Simulation summary

Formula & System & Method & Remark & EB for H relative to H_i 3.9 Å into a-SiO2 (EF at GaN VBM, EB > 0 bound) [eV] & H passivation (binding) energy vs. interstitial H at 3.9 Å depth in amorphous SiO2, EF − EV = Eg/2 in GaN, positive if bound [eV] \\
\hline
oxygen-vacancy–hydrogen complex near the interface of SiO2-capped polar GaN & 2.5 Å into the amorphous SiO2 from interface 1, the Ga face, (0001), of GaN against SiO2 & HSE06 & one site in one model; the defect moves or rebonds away from this site; the passivant doesn't stay bonded at the defect; not checked against measurements & -0.60 & -0.44 \\